[PET-OMAD-S (machine-learned potential)] molybdenum trioxide (Pbcm): maximum zone-centre phonon frequency ω_max of the modelled cell = 992.4 cm⁻¹
[r²SCAN] SrCaSb2N2 (Pm): maximum zone-centre phonon frequency ω_max of the modelled cell = 654.1 cm⁻¹, mixing energy relative to CaSbN and SrSbN in the P21/m structure = 23.45 meV/atom
[r²SCAN+rVV10] NiSe6IBr (P1): maximum zone-centre phonon frequency ω_max of the modelled cell = 299.1 cm⁻¹, mixing energy relative to NiSe6Br2 and NiSe6I2 in the P-1 structure = 2.610 meV/atom
[r²SCAN+rVV10] Pb2ZnO2Cl2 (C2/m): maximum zone-centre phonon frequency ω_max of the modelled cell = 577.3 cm⁻¹
[HSE] ZnCd3S2Se2 (Cm): maximum zone-centre phonon frequency ω_max of the modelled cell = 279.9 cm⁻¹, mixing energy relative to Cd2SSe and Zn2SSe in the Cm structure = 14.58 meV/atom
[r²SCAN] vacancy-ordered double perovskite cesium hafnium chloride: maximum zone-centre phonon frequency ω_max of the modelled cell = 325.6 cm⁻¹
[GGA-PBEsol] tungsten trisulfide (P4/ncc): maximum zone-centre phonon frequency ω_max of the modelled cell = 538.8 cm⁻¹
[r²SCAN] LaLuNb2O8 (I-4): maximum zone-centre phonon frequency ω_max of the modelled cell = 804.2 cm⁻¹
[r²SCAN] InGaBAlP4 (Pm): maximum zone-centre phonon frequency ω_max of the modelled cell = 622.4 cm⁻¹, mixing energy relative to InGa2AlP4 and InB2AlP4 in the Pm structure = 17.44 meV/atom
[r²SCAN] GeC2Si5 (I-4): maximum zone-centre phonon frequency ω_max of the modelled cell = 706.8 cm⁻¹, mixing energy relative to Ge3Si5 and C3Si5 in the I-42m structure = 55.15 meV/atom
[PET-MAD-S 1.6 (machine-learned potential)] Sn6Se2Te3S (C2) (remark: doubtful: the cells may differ in a second way, such as a distortion that only some of them made, so their differences needn't come from the stated change): maximum zone-centre phonon frequency ω_max of the modelled cell = 179.7 cm⁻¹
[HSE] Mg2NbN3 (C2/c): maximum zone-centre phonon frequency ω_max of the modelled cell = 816.3 cm⁻¹
[HSE] SrTiF5 (C2/c): maximum zone-centre phonon frequency ω_max of the modelled cell = 575.2 cm⁻¹, largest on-site spin moment = 0.764 μB
[PET-MAD-S 1.6 (machine-learned potential)] SrTl2P2 (C2/m): maximum zone-centre phonon frequency ω_max of the modelled cell = 266.5 cm⁻¹
[SevenNet-0 (machine-learned potential)] Ta2NbWGe2Si6 (I4mm): maximum zone-centre phonon frequency ω_max of the modelled cell = 305.6 cm⁻¹, mixing energy relative to TaWGeSi3 and TaNbGeSi3 in the P4mm structure = 3.497 meV/atom
[GGA-PBEsol] BaGa2Se4 (Cccm): maximum zone-centre phonon frequency ω_max of the modelled cell = 283.2 cm⁻¹
[GGA-PBEsol] Mg4PtAu3Sb4 (P-43m): maximum zone-centre phonon frequency ω_max of the modelled cell = 245.5 cm⁻¹, mixing energy relative to MgPtSb and MgAuSb in the F-43m structure = -26.16 meV/atom
[GGA-PBEsol] In2Ga3Ge (Pm) (remark: doubtful: the differences between the cells may be largely numerical noise or rounding): maximum zone-centre phonon frequency ω_max of the modelled cell = 147.0 cm⁻¹
[r²SCAN] CsK3BeBi2 (R3m): maximum zone-centre phonon frequency ω_max of the modelled cell = 653.6 cm⁻¹, mixing energy relative to Cs4BeBi2 and K4BeBi2 in the R-3m structure = 12.79 meV/atom
[GGA-PBEsol] Ba2ZrSnO6 (Fm-3m): maximum zone-centre phonon frequency ω_max of the modelled cell = 771.3 cm⁻¹
[r²SCAN+rVV10] cadmium iodide (R-3m): maximum zone-centre phonon frequency ω_max of the modelled cell = 136.2 cm⁻¹
[GGA-PBEsol] Ba2ScAsS6 (Fm-3m): maximum zone-centre phonon frequency ω_max of the modelled cell = 358.9 cm⁻¹, Poisson's ratio (Hill) = 0.260, longitudinal wave velocity of the polycrystalline aggregate = 5.014 km s⁻¹, S-wave velocity of the polycrystalline material = 2.857 km s⁻¹, Debye temperature from elastic wave velocities = 332.4 K
[HSE] Cs2FeF5 (P4/mmm): maximum zone-centre phonon frequency ω_max of the modelled cell = 533.2 cm⁻¹, largest on-site spin moment = 4.231 μB
[r²SCAN] K2Ca2I5Br (P1): maximum zone-centre phonon frequency ω_max of the modelled cell = 195.2 cm⁻¹, mixing energy relative to KCaBr3 and KCaI3 in the R-3 structure = 3.567 meV/atom
[HSE] Sc2Sn2O7 (C2/m): maximum zone-centre phonon frequency ω_max of the modelled cell = 978.8 cm⁻¹
[HSE] Cd2SePo (I-42d): maximum zone-centre phonon frequency ω_max of the modelled cell = 173.4 cm⁻¹
[PET-MAD-S 1.6 (machine-learned potential)] KNa2H2F (Amm2): maximum zone-centre phonon frequency ω_max of the modelled cell = 902.5 cm⁻¹, mixing energy relative to K3H2F and Na3H2F in the I4/mmm structure = 46.72 meV/atom
[HSE] Ba2TlTaO6 (Fm-3m): maximum zone-centre phonon frequency ω_max of the modelled cell = 823.4 cm⁻¹
[GGA-PBEsol] GaSb (Cmc21): maximum zone-centre phonon frequency ω_max of the modelled cell = 221.0 cm⁻¹
[HSE] CsO4I (I41/amd): maximum zone-centre phonon frequency ω_max of the modelled cell = 893.0 cm⁻¹
[HSE] RbKPdCl4 (Pmmm): maximum zone-centre phonon frequency ω_max of the modelled cell = 327.1 cm⁻¹
[SevenNet-0 (machine-learned potential)] Ba8SiGe3O16 (Pm): maximum zone-centre phonon frequency ω_max of the modelled cell = 851.9 cm⁻¹, mixing energy relative to Ba2SiO4 and Ba2GeO4 in the Pnma structure = 2.018 meV/atom